Relaxed structures from a DFT study of interstitial H near the interface of amorphous Al2O3 on amorphous SiO2

They can include metastable forms and reference structures, such as a clean host or a free molecule. Learned potentials proposed many of the starting structures, and made any amorphous part.

A periodic cell (Al104HO296Si70, net moment 1 μB), relaxed in HSE06:
471
Lattice="11 11 0 -11 11 0 0 0 24.3453" pbc="T T T"
Al 2.355 19.42 0.042
Al 2.499 2.908 0.136
Al 2.401 8.447 0.061
Al -5.633 12.009 0.118
Al 5.332 12.018 0.108
Al 2.483 13.932 0.149
O 2.887 6.364 0.21
Si -3.883 7.436 0.243
O 2.87 17.355 0.21
Si 7.118 7.445 0.282
O 4.192 8.759 0.314
O 1.031 1.954 0.361
Si -2.105 5.186 0.43
O -6.841 8.731 0.358
O 1.029 12.978 0.372
Si -2.113 16.186 0.434
O -6.915 13.168 0.494
O 4.053 13.171 0.507
O -8.656 10.306 0.592
O 2.365 10.325 0.618
Al 5.986 15.831 0.58
Al -5.003 15.853 0.601
Al -10.159 11.223 0.788
Al 0.853 11.239 0.759
Al -0.486 2.828 0.863
Al -0.503 13.826 0.853
O -3.359 4.373 1.129
O -1.557 1.556 1.202
O -4.928 6.554 1.178
O 6.05 6.573 1.199
Al -1.152 7.784 1.23
O -2.913 8.341 1.228
O -1.549 12.535 1.201
O -3.358 15.376 1.161
Al -1.158 18.795 1.24
O 8.085 8.321 1.287
Al -7.195 10.043 1.596
Al 3.826 10.04 1.607
O -1.473 6.073 1.664
O 1.899 8.03 1.712
O -5.873 11.205 1.728
O 5.136 11.211 1.72
O -1.45 17.066 1.657
O 1.843 19.006 1.695
O 2.633 3.678 1.767
O 2.632 14.716 1.773
Al 2.389 6.343 1.937
Al 2.381 17.332 1.943
O -5.569 15.117 2.079
O 5.431 15.112 2.066
Al -6.826 13.947 2.171
Al 4.163 13.956 2.177
O -0.085 3.547 2.422
O -0.088 14.561 2.405
O -10.382 10.876 2.536
O 0.608 10.879 2.511
O -0.473 8.538 2.6
Al -2.501 12.274 2.578
Al 8.501 12.279 2.583
O -0.488 19.544 2.618
Al -3.589 9.102 2.829
O -3.517 10.846 2.785
O 7.484 10.851 2.792
O 1.19 5.543 2.925
Al -5.566 6.78 2.919
Al 5.431 6.791 2.938
Al 7.403 9.109 2.856
Al 1.26 9.214 2.879
Al 1.249 20.197 2.888
Al -3.875 4.121 2.993
Al -0.68 5.159 2.987
O -5.187 8.46 2.958
O 5.797 8.476 2.976
Al -3.877 15.119 3.004
Al -0.686 16.161 2.998
O 1.187 16.547 2.956
O -3.924 13.279 3.097
O 7.078 13.285 3.099
Al 1.521 3.694 3.191
O 3.686 6.445 3.192
O -7.938 9.878 3.174
O 3.071 9.9 3.183
Al 1.512 14.699 3.198
O 3.685 17.445 3.189
Al -5.083 11.867 3.257
Al 5.919 11.876 3.254
O -6.593 12.994 3.627
O 4.406 12.999 3.627
O -2.248 4.401 3.68
O -2.249 15.398 3.691
Al 0.312 0.891 3.945
O 1.647 2.01 3.906
O -4.645 5.608 3.926
Al 0.312 11.89 3.925
O 1.646 13.012 3.899
O -4.642 16.617 3.935
O -1.41 12.363 3.977
O 9.587 12.356 3.985
O -2.605 8.39 4.075
O 8.383 8.4 4.104
O -0.821 6.266 4.331
Al -0.799 7.995 4.329
O -0.838 17.273 4.336
Al -0.81 19.001 4.344
O 2.76 4.079 4.432
O 2.76 15.078 4.437
O 0.978 8.562 4.514
O 0.976 19.552 4.526
Al -7.146 10.29 4.682
Al 3.862 10.3 4.691
O -5.463 10.84 4.678
O 5.543 10.851 4.682
Al 3.035 5.76 4.778
Al 3.033 16.761 4.787
Al -7.856 13.343 4.985
Al 3.146 13.347 4.989
Al -1.87 5.185 5.339
Al -1.876 16.191 5.348
Al -1.604 2.364 5.429
O -0.141 3.302 5.425
Al -1.597 13.376 5.417
O -0.138 14.323 5.413
O -10.764 10.898 5.467
O 0.24 10.902 5.453
O -7.442 8.806 5.614
O 3.559 8.813 5.617
O -8.02 11.533 5.597
O 2.983 11.542 5.602
O 4.403 5.714 5.826
Al -4.781 5.937 5.757
Al -3.109 8.212 5.785
Al 7.886 8.215 5.813
O 4.405 16.715 5.831
Al -4.784 16.941 5.766
O -2.999 6.387 6
Al 1.874 8.334 5.965
O -3.005 17.389 6.014
Al 1.875 19.328 5.977
O -2.634 3.647 6.06
O 1.993 6.593 6.112
O -4.892 7.728 6.145
O -3.029 10.037 6.094
O 7.966 10.037 6.122
O -2.634 14.648 6.058
O 1.998 17.591 6.138
O 6.102 7.73 6.17
O -1.169 8.342 6.177
Al -4.5 11.026 6.221
Al 6.499 11.034 6.229
O -1.167 19.347 6.191
Al -1.313 10.429 6.434
Al 9.686 10.424 6.449
Al -9.413 11.147 6.591
Al 1.585 11.151 6.586
O -4.441 12.662 6.605
O 6.561 12.669 6.61
O -0.706 5.471 6.724
O -1.512 12.232 6.738
O -7.486 13.96 6.68
O 3.519 13.965 6.688
O -0.71 16.478 6.73
O 9.483 12.227 6.754
Al -6.267 8.519 6.879
Al 4.725 8.527 6.892
Al -0.037 3.915 7.033
Al -0.026 14.926 7.026
O -4.912 15.586 7.013
O 6.095 15.593 7.016
Al -3.896 14.164 7.149
Al 7.104 14.17 7.16
Al 4.328 4.543 7.261
O 1.682 9.512 7.346
O -5.398 9.986 7.257
O 5.588 10.002 7.264
Al 4.337 15.545 7.273
O -9.309 9.512 7.355
Al -1.193 6.902 7.607
Al -1.189 17.907 7.619
O 1.26 1.45 7.707
O 1.534 4.226 7.68
O 1.261 12.454 7.701
O 1.538 15.231 7.686
Al 1.826 5.938 7.819
Al 1.835 16.94 7.857
Al 2.507 2.804 8.243
O -0.889 10.478 8.175
O 10.11 10.474 8.19
Al 2.509 13.807 8.247
Al -0.498 1.304 8.338
O 3.522 5.86 8.324
Al -0.499 12.309 8.326
O 3.538 16.853 8.344
O -0.884 3.1 8.384
O -0.881 14.104 8.368
O 0.457 6.952 8.451
O -2.236 8.108 8.518
O -7.002 8.732 8.511
O 3.983 8.744 8.518
O 0.452 17.955 8.471
O -2.25 19.116 8.512
O -2.286 5.688 8.749
O -2.295 16.698 8.747
O -3.645 14.3 8.947
Al -8.564 9.374 9.014
Al 2.414 9.371 9.012
Al -5.294 9.583 8.996
Al 5.693 9.599 9.002
O 7.347 14.292 8.963
O -6.757 14.609 8.965
O 4.254 14.599 8.98
Al -2.068 9.702 9.219
Al 8.922 9.704 9.227
Al -2.035 4.04 9.345
O -3.685 10.366 9.32
O 7.305 10.369 9.339
Al -2.026 15.049 9.33
Al -3.247 6.99 9.416
Al -3.267 17.997 9.4
O -4.777 7.893 9.62
O 6.201 7.9 9.602
O -5.95 11.09 9.71
O 5.042 11.094 9.74
Al -5.177 14.64 9.82
O 1.93 2.709 9.936
O 1.924 13.719 9.936
Al 5.822 14.619 9.857
O -8.575 10.846 9.969
O 2.411 10.844 9.963
Al 3.696 5.313 10.108
Al 3.713 16.309 10.132
O -0.176 1.018 10.175
O 1.739 5.429 10.175
Al 0.667 6.854 10.23
O -0.176 12.024 10.165
O 1.746 16.446 10.175
O 1.873 8.193 10.302
Al 0.668 17.872 10.253
O 1.895 19.198 10.3
O -5.4 16.279 10.371
O 5.609 16.258 10.414
Al -4.34 11.624 10.5
Al 6.654 11.608 10.545
O -1.478 9.858 10.826
O 9.517 9.851 10.834
Al -9.423 12.222 10.808
Al 1.565 12.23 10.805
O -1.274 4.128 10.904
O -2.714 12.207 10.896
O 8.28 12.191 10.939
O -1.214 15.171 10.87
O -3.225 6.712 11.143
O 3.976 6.847 11.093
Al -6.976 10.814 11.108
Al 3.992 10.798 11.112
O -5.09 13.389 11.082
O 5.915 13.368 11.127
O -3.235 17.749 11.129
O 4.005 17.849 11.106
Al -5.143 6.943 11.216
Al 5.828 6.944 11.184
O -0.691 7.219 11.182
Si -1.356 11.405 11.191
Si 9.647 11.395 11.204
O -0.691 18.254 11.203
Al 1.53 3.935 11.279
Al 1.506 14.951 11.275
Si 2.908 7.952 11.613
Si 2.938 18.963 11.605
O 3.332 4.132 11.669
O 3.312 15.13 11.686
O -7.303 9.301 11.857
O 3.661 9.293 11.874
O -5.194 10.912 11.932
O 5.793 10.859 11.961
O 3.044 11.944 12.069
O -7.915 11.958 12.073
Si -1.97 18.069 12.147
O 0.944 2.343 12.181
Si -1.95 7.036 12.152
O 0.919 13.365 12.175
O -3.416 14.974 12.173
O -3.429 3.93 12.31
Si -1.85 4.251 12.408
Si -1.84 15.288 12.357
O 0.925 4.915 12.618
Si -4.555 13.945 12.568
Si 6.417 13.9 12.637
O 0.904 15.947 12.613
O -0.827 11.618 12.701
O 10.193 11.598 12.709
O 1.985 7.345 12.772
O 5.953 7.705 12.76
O -4.988 7.751 12.772
O 2.012 18.356 12.756
O -1.767 16.739 13.039
O -1.744 5.716 13.054
O -2.423 8.205 13.157
O -2.487 19.209 13.172
Si -0.205 1.983 13.305
Si 3.724 4.011 13.261
Si -0.238 13.011 13.293
O -5.673 14.847 13.309
Si 3.685 14.987 13.282
O -1.259 3.166 13.414
O -1.304 14.187 13.372
O 5.283 14.799 13.354
Si -4.887 11.241 13.486
Si 6.035 11.178 13.526
O 6.817 12.613 13.541
O -4.118 12.682 13.479
Si 1.663 5.948 13.573
Si 1.66 16.974 13.565
Si -7.736 12.098 13.703
Si 3.184 12.068 13.704
Si 7.002 8.315 13.8
Si -3.926 8.397 13.785
O 3.113 5.302 14.025
O -7.87 13.683 13.993
O 3.074 13.654 13.995
O 3.079 16.283 14.042
O -4.085 10.006 14.088
O 6.793 9.918 14.176
O 4.589 11.443 14.184
O -6.315 11.51 14.183
O 2.054 11.188 14.44
O -8.817 11.199 14.471
O 0.188 1.714 14.834
O 0.733 6.331 14.813
O 0.132 12.786 14.836
O 0.74 17.441 14.783
O 6.901 7.603 15.253
O -4.025 7.734 15.257
Si -9.947 11.573 15.566
Si 1.029 11.691 15.596
O 0.232 21.27 15.98
H 6.985 10.248 16.073
Si 0.054 6.547 16.239
Si -4.457 17.352 16.228
Si 0.04 17.507 16.215
O 0.152 10.532 16.252
O -0.466 8.065 16.393
O -1.044 16.324 16.42
O -1.209 5.585 16.549
O -0.69 18.928 16.465
O 1.896 12.404 16.729
Si -4.199 7.917 16.844
O 6.849 10.748 16.883
O -9.283 12.185 16.879
O 5.218 6.623 17.107
Si -0.395 20.355 17.157
O -5.65 7.348 17.27
Si -0.249 9.374 17.302
O -3.967 9.488 17.258
O 1.179 17.316 17.326
O 1.159 6.239 17.362
O -3.317 17.195 17.369
O -3.186 6.951 17.628
O -2.694 12.027 17.627
O 1.534 3.652 17.665
O 9.274 10.058 17.713
O 8.552 12.654 17.672
O 1.702 14.762 17.749
Si -2.045 16.281 17.695
Si -2.14 5.771 17.868
O 3.28 8.074 17.851
O -7.896 8.34 17.921
Si 8.056 11.098 17.885
O -2.516 14.74 17.883
O -2.828 4.331 18.133
O -1.564 9.76 18.145
Si -3.002 10.481 18.122
Si 1.908 13.216 18.101
Si 1.762 2.143 18.15
Si 1.735 5.105 18.332
Si 4.181 6.797 18.297
Si -6.839 7.169 18.316
Si 1.868 16.26 18.31
O 3.423 16.714 18.333
O 0.878 9.085 18.404
O 0.616 20.143 18.405
O 3.296 5.45 18.498
Si -2.834 13.341 18.6
Si 8.116 13.832 18.706
O -7.779 12.99 18.839
O 3.335 13.008 18.827
Si 2.393 8.939 18.882
Si -8.895 9.027 18.987
O 2.992 10.415 18.997
O -1.302 16.973 18.966
O -1.264 6.29 19.135
O 0.798 12.575 19.121
O -4.363 13.217 19.16
O 6.603 13.478 19.207
O 0.691 1.661 19.283
O -8.375 10.494 19.336
O 7.449 11.031 19.404
O -3.723 10.7 19.575
O 0.943 5.081 19.743
O 1.096 16.275 19.74
O 4.776 7.096 19.796
Si 3.452 11.719 19.801
O -6.355 7.367 19.864
Si -7.687 11.805 19.94
O -1.858 13.255 19.907
O -1.907 2.682 19.993
Si -4.634 11.935 20.132
Si 6.448 12.113 20.088
O -6.164 11.48 20.219
O 4.967 11.524 20.196
O 2.477 8.156 20.3
Si -0.38 16.696 20.281
O 2.224 19.112 20.331
Si -0.363 5.8 20.385
Si 0.852 12.278 20.732
Si 0.805 1.487 20.901
Si 3.768 7.489 21.019
Si -7.43 7.568 21.068
O 2.421 11.966 21.056
O -1.257 15.586 21.053
O -8.603 12.267 21.222
Si -1.288 14.011 21.232
O -1.338 4.864 21.275
O -0.104 11.104 21.27
Si -1.354 3.277 21.385
O 0.179 6.848 21.443
O -0.151 17.812 21.394
O -0.059 0.273 21.488
O 0.261 13.581 21.484
O 0.178 2.792 21.613
O -4.306 12.386 21.621
O 6.758 12.466 21.606
O 3.391 6.221 21.935
O 3.338 17.226 21.925
O 4.456 8.597 21.974
O -6.798 8.672 22.069
O -1.043 8.926 22.138
O -1.056 20.028 22.087
Si -0.92 10.473 22.535
O -2.216 13.642 22.496
O -2.289 2.798 22.603
Si 0.097 7.895 22.648
Si 10.067 10.529 22.635
Si -0.041 18.872 22.597
O -2.407 11.062 22.746
O 8.607 11.175 22.839
Si -3.243 12.435 22.818
O 1.584 8.444 22.923
Si 7.742 12.53 22.86
O 1.48 19.311 22.925
O 2.505 4.089 23.267
Si 3.438 5.388 23.315
Si -5.984 9.16 23.343
Si 5.082 9.182 23.311
O 5.122 10.757 23.32
O 2.49 15.087 23.255
Si 3.416 16.39 23.304
O -5.872 10.728 23.362
O -4.584 8.349 23.496
O 6.498 8.428 23.556
O -6.032 15.936 23.614
O 4.951 15.945 23.596
O -2.973 6.272 23.885
O -0.17 10.547 23.944
O -3.032 17.246 23.907
O -0.59 18.39 24.039
O -0.413 7.391 24.099
O -0.235 21.448 24.075
O -4.096 12.71 24.159
O 6.842 12.776 24.173
O -1.014 15.2 24.24
O -0.963 4.228 24.274

A periodic cell (Al104HO296Si70, charge -1), relaxed in HSE06:
471
Lattice="11 11 0 -11 11 0 0 0 24.3453" pbc="T T T"
Al 5.318 12.029 0.048
Al 2.362 19.447 0.041
Al 2.487 2.891 0.149
Al 2.374 8.439 0.051
Al -5.66 11.987 0.129
Al 2.467 13.929 0.135
O 2.861 6.358 0.206
Si -3.886 7.392 0.221
O 2.865 17.331 0.209
Si 7.117 7.448 0.284
O 4.166 8.743 0.343
O 1.035 1.916 0.387
Si -2.121 5.122 0.403
O -6.815 8.681 0.356
O 1.014 12.979 0.379
Si -2.112 16.197 0.429
O -6.94 13.141 0.511
O 4.036 13.167 0.49
O -8.563 10.304 0.629
O 2.338 10.323 0.608
Al -5.007 15.844 0.589
Al 5.974 15.797 0.562
Al 0.833 11.242 0.755
Al -0.496 2.775 0.875
Al -10.072 11.193 0.851
Al -0.514 13.83 0.857
O -3.377 4.336 1.129
O -4.934 6.523 1.164
O 6.048 6.568 1.195
Al -1.158 7.739 1.207
O -2.921 8.297 1.214
O -1.569 12.546 1.202
O -3.359 15.382 1.157
Al -1.134 18.798 1.226
O 8.098 8.32 1.282
O 9.439 12.523 1.266
O -1.462 6.017 1.624
Al -7.119 9.959 1.642
Al 3.812 10.068 1.579
O 1.866 8.018 1.701
O -5.857 11.187 1.745
O 5.144 11.228 1.688
O -1.463 17.071 1.665
O 1.858 19.005 1.692
O 2.631 3.672 1.774
O 2.621 14.707 1.766
Al 2.377 6.34 1.936
Al 2.377 17.321 1.929
O -5.571 15.104 2.068
O 5.421 15.089 2.059
Al -6.829 13.937 2.174
Al 4.148 13.938 2.161
O -0.08 3.537 2.413
O -0.099 14.56 2.41
O 0.586 10.87 2.508
O -0.495 8.514 2.58
O -10.333 10.857 2.586
Al -2.505 12.269 2.583
Al 8.499 12.258 2.634
O -0.468 19.526 2.623
Al -3.595 9.089 2.803
O -3.51 10.833 2.788
O 7.473 10.837 2.81
O 1.184 5.536 2.93
Al -5.576 6.771 2.893
Al 5.426 6.785 2.931
O -5.211 8.464 2.902
Al 7.413 9.095 2.855
Al 1.242 9.206 2.863
Al 1.272 20.171 2.91
Al -3.884 4.107 2.983
Al -0.69 5.138 2.977
O 5.811 8.462 2.986
Al -3.879 15.116 2.995
Al -0.694 16.161 2.995
O 1.183 16.546 2.95
O -3.927 13.272 3.104
O 7.07 13.271 3.109
Al 1.52 3.691 3.195
O 3.678 6.446 3.188
O -7.909 9.832 3.203
O 3.067 9.904 3.162
Al 5.907 11.865 3.242
Al 1.505 14.696 3.191
O 3.68 17.438 3.181
Al -5.082 11.861 3.266
O -6.594 12.989 3.634
O 4.39 12.985 3.615
O -2.257 4.386 3.676
O -2.256 15.396 3.693
O 1.645 2.012 3.922
O -4.651 5.61 3.908
Al 0.305 11.883 3.924
O 1.639 13.005 3.889
O -4.654 16.607 3.93
Al 0.321 0.88 3.973
O 9.591 12.332 4.025
O -1.415 12.359 3.981
O -2.628 8.377 4.065
O 8.396 8.395 4.104
O -0.838 6.256 4.313
Al -0.814 7.985 4.314
O -0.835 17.263 4.341
Al -0.803 18.99 4.348
O 2.761 4.079 4.435
O 2.748 15.072 4.434
O 0.965 8.557 4.501
O 0.981 19.54 4.547
Al -7.141 10.281 4.708
Al 3.852 10.297 4.675
O -5.459 10.829 4.687
O 5.532 10.849 4.677
Al 3.031 5.761 4.779
Al 3.024 16.755 4.78
Al -7.855 13.343 4.992
Al 3.138 13.341 4.981
Al -1.877 5.179 5.334
Al -1.879 16.186 5.35
O -0.14 3.3 5.433
Al -1.597 13.37 5.423
O -0.134 14.31 5.418
Al -1.599 2.357 5.453
O -10.757 10.89 5.494
O 0.236 10.896 5.452
O -7.44 8.802 5.645
O 3.553 8.812 5.605
O -8.019 11.53 5.609
O 2.974 11.537 5.592
Al -4.788 5.934 5.742
O 4.398 5.719 5.828
Al -3.115 8.206 5.78
Al 7.888 8.211 5.809
O 4.402 16.702 5.816
Al -4.788 16.939 5.758
O -3.009 6.38 5.987
Al 1.866 8.335 5.956
O -3.011 17.384 6.005
Al 1.877 19.32 6.001
O -2.63 3.644 6.064
O 1.988 6.596 6.115
O -4.898 7.725 6.145
O -3.028 10.03 6.093
O 7.97 10.036 6.117
O -2.632 14.643 6.063
O 2 17.581 6.144
O 6.101 7.73 6.159
O -1.176 8.334 6.166
Al -4.495 11.021 6.227
Al 6.499 11.031 6.218
O -1.167 19.338 6.196
Al -1.314 10.423 6.435
Al 9.687 10.421 6.464
Al -9.406 11.144 6.613
Al 1.582 11.149 6.582
O -4.441 12.659 6.603
O 6.569 12.666 6.602
O -0.712 5.476 6.717
O -1.516 12.225 6.742
O -7.488 13.961 6.683
O 3.522 13.957 6.679
O -0.709 16.474 6.729
O 9.484 12.224 6.777
Al -6.262 8.514 6.905
Al 4.723 8.529 6.88
Al -0.034 3.924 7.037
Al -0.021 14.925 7.025
O -4.915 15.582 7.005
O 6.095 15.589 7.002
Al -3.9 14.162 7.148
Al 7.104 14.168 7.157
Al 4.327 4.544 7.263
O 1.681 9.511 7.34
O -5.388 9.983 7.269
O 5.593 9.999 7.255
Al 4.339 15.541 7.263
O -9.304 9.51 7.375
Al -1.192 6.902 7.611
Al -1.182 17.906 7.619
O 1.266 1.452 7.72
O 1.536 4.231 7.682
O 1.261 12.453 7.695
O 1.547 15.227 7.681
Al 1.829 5.943 7.83
Al 1.845 16.934 7.869
O -0.885 10.473 8.176
O 10.119 10.47 8.201
Al 2.516 13.802 8.241
Al 2.509 2.809 8.255
O 3.525 5.857 8.328
Al -0.496 12.307 8.326
O 3.555 16.862 8.334
Al -0.493 1.306 8.352
O -0.878 3.107 8.386
O -0.879 14.102 8.364
O 0.452 6.952 8.455
O -2.237 8.113 8.517
O -6.996 8.743 8.534
O 3.984 8.744 8.505
O 0.461 17.957 8.464
O -2.241 19.115 8.515
O -2.286 5.695 8.749
O -2.296 16.693 8.729
O -3.649 14.296 8.945
Al -8.558 9.384 9.034
Al 2.422 9.38 9.008
Al -5.291 9.597 9.013
Al 5.698 9.596 8.995
O 7.353 14.302 8.956
O -6.757 14.601 8.964
O 4.263 14.605 8.968
Al -2.065 9.706 9.226
Al 8.928 9.7 9.239
Al -2.03 4.046 9.347
O -3.68 10.377 9.332
O 7.309 10.363 9.34
Al -2.028 15.049 9.322
Al -3.248 6.996 9.42
Al -3.264 17.993 9.39
O -4.774 7.905 9.626
O 6.205 7.894 9.585
O -5.946 11.103 9.724
O 5.046 11.097 9.72
Al -5.179 14.638 9.824
Al 5.829 14.632 9.848
O 1.93 2.721 9.947
O 1.935 13.72 9.929
O -8.571 10.859 9.982
O 2.418 10.856 9.952
Al 3.697 5.318 10.118
Al 3.726 16.322 10.125
O 1.759 16.451 10.149
O -0.17 1.027 10.183
O 1.738 5.438 10.174
Al 0.668 6.865 10.238
O -0.171 12.028 10.163
Al 0.676 17.875 10.246
O 1.877 8.202 10.29
O 1.899 19.201 10.307
O -5.404 16.276 10.369
O 5.619 16.275 10.399
Al -4.334 11.635 10.518
Al 6.654 11.615 10.535
O -1.471 9.865 10.831
O 9.526 9.859 10.839
Al -9.421 12.236 10.827
Al 1.576 12.235 10.805
O -1.255 4.146 10.899
O -2.707 12.212 10.913
O 8.284 12.199 10.92
O -1.22 15.166 10.86
O -3.223 6.728 11.147
O 3.981 6.856 11.082
Al -6.973 10.829 11.124
Al 4.012 10.815 11.113
O -5.089 13.394 11.092
O 5.918 13.384 11.111
O -3.229 17.727 11.111
O 4.009 17.855 11.113
Al 5.839 6.944 11.181
Al -5.138 6.955 11.226
O -0.693 7.234 11.184
Si -1.346 11.411 11.197
Si 9.648 11.404 11.208
O -0.693 18.252 11.174
Al 1.522 3.949 11.29
Al 1.522 14.958 11.264
Si 2.918 7.963 11.601
Si 2.942 18.97 11.614
O 3.327 4.148 11.678
O 3.325 15.142 11.671
O -7.295 9.307 11.856
O 3.668 9.304 11.855
O -5.193 10.922 11.946
O 5.772 10.905 11.95
O 3.044 11.948 12.069
O -7.919 11.965 12.091
Si -1.965 18.067 12.131
O 0.941 2.359 12.192
Si -1.949 7.051 12.159
O 0.929 13.381 12.163
O -3.418 14.981 12.175
O -3.421 3.942 12.273
Si -1.84 15.291 12.349
Si -1.843 4.264 12.402
O 0.915 4.94 12.621
Si 6.427 13.913 12.621
Si -4.559 13.96 12.58
O 0.918 15.965 12.589
O 5.972 7.719 12.732
O -0.8 11.624 12.702
O 10.19 11.612 12.711
O 1.985 7.36 12.751
O -4.983 7.757 12.786
O 2.014 18.37 12.764
O -1.746 16.741 13.021
O -1.748 5.728 13.053
O -2.468 19.219 13.13
O -2.423 8.219 13.164
Si -0.21 1.993 13.318
Si 3.72 4.035 13.273
Si -0.221 13.026 13.288
O 5.299 14.823 13.335
O -5.677 14.866 13.313
Si 3.7 15.003 13.27
O -1.263 3.179 13.41
O -1.301 14.187 13.359
Si 6.058 11.189 13.524
Si -4.89 11.253 13.501
O 6.832 12.632 13.52
O -4.122 12.696 13.49
Si 1.654 5.978 13.575
Si 1.659 16.981 13.566
Si -7.742 12.116 13.725
Si 3.207 12.082 13.705
Si 7.023 8.323 13.787
Si -3.923 8.405 13.804
O 3.097 5.322 14.029
O -7.869 13.703 14
O 3.091 13.671 13.981
O 3.087 16.295 14.028
O 6.818 9.921 14.1
O -4.089 10.016 14.101
O -6.318 11.524 14.194
O 4.61 11.466 14.185
O -8.819 11.226 14.5
O 2.081 11.212 14.456
O 0.183 1.727 14.843
O 0.721 6.407 14.797
O 0.165 12.821 14.827
O 0.735 17.423 14.784
O 6.941 7.543 15.182
O -4.013 7.744 15.275
Si -9.964 11.585 15.594
Si 1.037 11.709 15.596
O 0.248 21.265 15.988
Si 0.048 6.565 16.241
O 0.135 10.538 16.192
Si 0.012 17.52 16.21
H 7.097 11.077 16.304
O -1.075 16.337 16.41
O -0.7 18.944 16.441
O -1.211 5.583 16.479
O -0.454 8.08 16.475
Si 6.81 7.584 16.806
O 1.867 12.392 16.774
Si -4.173 7.896 16.871
O -9.308 12.217 16.901
O 5.356 6.927 17.178
Si -0.449 20.379 17.163
O 1.172 6.237 17.332
O -5.649 7.378 17.285
Si -0.223 9.43 17.314
O -3.912 9.466 17.293
O 1.153 17.329 17.325
O 7.055 9.015 17.4
O -3.255 17.398 17.393
O -3.196 6.866 17.618
Si 7.696 10.681 17.584
O -2.736 12.085 17.62
O 1.594 3.669 17.729
O 9.256 10.098 17.706
O 8.345 12.437 17.676
O 1.662 14.778 17.742
Si -2.101 16.365 17.671
Si -2.157 5.65 17.806
O 3.265 8.179 17.891
O -7.905 8.364 17.93
O -2.667 14.84 17.854
O -2.838 4.204 17.998
Si -2.984 10.524 18.125
Si 1.852 13.237 18.129
Si 1.787 2.148 18.189
O -1.526 9.85 18.156
Si 1.822 5.154 18.311
Si 4.23 6.926 18.284
Si -6.852 7.186 18.314
Si 1.847 16.276 18.305
O 3.403 16.731 18.315
O 3.387 5.532 18.357
O 0.929 9.265 18.417
O 0.587 20.132 18.401
Si -2.92 13.422 18.568
Si 8.132 13.681 18.624
O -7.735 12.958 18.833
O 3.261 13.051 18.883
Si -8.932 9.028 18.99
Si 2.416 9.034 18.953
O 6.825 10.862 18.996
O -1.287 16.959 18.954
O -1.246 6.15 19.062
O 0.721 12.617 19.141
O -4.435 13.226 19.148
O 3.104 10.458 19.201
O 0.755 1.65 19.348
O -8.424 10.489 19.385
O 6.703 13.486 19.417
O -3.688 10.734 19.585
O -1.73 2.718 19.808
O 1.082 5.196 19.755
O 4.738 7.131 19.834
O 1.097 16.287 19.752
O -6.368 7.364 19.866
Si -7.674 11.784 19.948
O -1.939 13.38 19.878
Si 3.41 11.843 19.953
Si 6.404 12.009 20.021
Si -4.655 11.935 20.119
O -6.157 11.394 20.185
Si -0.312 5.803 20.333
O 2.427 8.172 20.329
Si -0.383 16.732 20.272
O 2.207 19.099 20.328
O 4.874 11.887 20.525
Si 0.744 12.322 20.751
Si 0.86 1.444 20.961
Si 3.71 7.482 21.037
Si -7.448 7.563 21.063
O 2.3 12.066 21.137
O -1.275 15.672 21.1
Si -1.39 14.098 21.23
Si -1.358 3.258 21.263
O -1.199 4.843 21.27
O 0.094 6.959 21.346
O -0.183 11.111 21.256
O -8.526 12.308 21.253
O -0.158 17.887 21.349
O 7.16 11.814 21.422
O 0.125 13.598 21.52
O -10.845 11.148 21.598
O -4.379 12.4 21.616
O 0.106 2.671 21.684
O 3.331 6.197 21.933
O 3.327 17.221 21.923
O 4.395 8.556 22.029
O -6.816 8.666 22.071
O -1.135 8.96 22.191
O -1.099 20.046 22.209
O -2.506 2.885 22.335
Si -0.979 10.512 22.547
O -2.361 13.758 22.47
Si 0.032 7.916 22.621
Si -0.051 18.869 22.611
Si 7.797 12.478 22.72
Si 10.207 10.523 22.759
O -2.439 11.157 22.766
Si -3.318 12.502 22.811
O 1.521 8.453 22.931
O 1.476 19.305 22.934
O 8.925 11.404 23.103
O 2.467 15.08 23.24
O 2.48 4.072 23.282
Si 3.409 5.374 23.315
Si -5.973 9.127 23.335
Si 5.049 9.164 23.332
O 5.042 10.734 23.326
Si 3.402 16.379 23.295
O -5.837 10.692 23.379
O -4.577 8.303 23.466
O 6.481 8.443 23.578
O -6.057 15.934 23.617
O 4.932 15.92 23.588
O -2.992 6.214 23.869
O -0.205 10.578 23.943
O 6.771 12.791 23.93
O -3.041 17.249 23.901
O -0.571 18.309 24.04
O -0.457 7.348 24.058
O -1.026 4.117 24.238
O -4.16 12.761 24.16
O -1.018 15.2 24.243
O -0.109 21.295 24.201
